Calculated properties

Compound	Symmetry	lab value	Method	Remark	net magnetization [μB/atom]
LiSrP₃O₉	P1̄, no. 2	-	r²SCAN+rVV10	-	0.00
La₂Mn₃ZnGe₄	P4̄m2, no. 115	-	r2SCAN	-	0.00
HgAs2O6	P-31m	-	r2SCAN	-	0.00
Zr₃Mn₄Si₄	Immm, no. 71	-	r2SCAN	-	0.00
CuCd₂GaTe₄	I4̄, no. 82	-	HSE06	-	0.00
YReFe₁₁	Imm2, no. 44	-	r2SCAN	-	2.09
MnP-type WP	Pnma	-	r2SCAN	-	0.00
Li₂IrF₆	P3̄1m, no. 162	-	r2SCAN	-	0.00
Ba2BeN2	I4/mmm	-	r2SCAN	-	0.00
Nb3Ga2	P4/mbm	-	r2SCAN	-	0.00
CaIrSi2	Cmcm	-	r2SCAN	-	0.00
gamma-CuI	-	-	r²SCANh	-	0.00
HfTe₃	P2₁/m, no. 11	-	rev-vdW-DF2	-	0.00
Ti₈Nb	C2/m, no. 12	-	r2SCAN	the magnetic order is undecided	0.11
Tc₂Si	I4/mmm, no. 139	-	r2SCAN	-	0.00
CdIn₂SiAs₄	I4̄2m, no. 121	-	r2SCAN	-	0.00
Ba₆Au₃In	Amm2, no. 38	-	r2SCAN	-	0.00
GaSI	Pnnm, no. 58	-	optB86b-vdW	-	0.00
Ag₃MoO₃F₃	R3, no. 146	-	r2SCAN	-	0.00
Co₂₁Sn₂B₆	Fm3̄m, no. 225	saturation moment per atom 0.514 μB (tau (Cr23C6 type), per Co atom, extrapolated to 0 K and infinite field)	r2SCAN	-	0.92
Ta₂V₃C₄	C2/m, no. 12	-	r2SCAN	-	0.00
MnPt₂	I4₁/amd, no. 141	-	r2SCAN	-	0.00
Mg4VO5	I4/m	-	r²SCAN+U	-	0.00
Th₂BeB₁₀	Pbam, no. 55	-	r2SCAN	-	0.00
Sr₂MnSnO₆	Fm3̄m, no. 225	-	r²SCANh	-	0.00
MgZn₄S₅	I4̄, no. 82	-	r²SCAN+rVV10	-	0.00
Ag₂ZrTeO₆	R3̄, no. 148	-	r2SCAN	-	0.00
CoBe₃	Fm3̄m, no. 225	-	r2SCAN	the magnetic order is undecided	0.00
ScIn(BO₃)₂	R3̄, no. 148	-	r2SCAN	-	0.00
NiThO₃	Pnma, no. 62	-	r²SCAN+U	-	0.00
MgCN₂	I4̄2d, no. 122	-	r2SCAN	-	0.00
BaCu6As2	P4/mmm	-	optB86b-vdW	-	0.00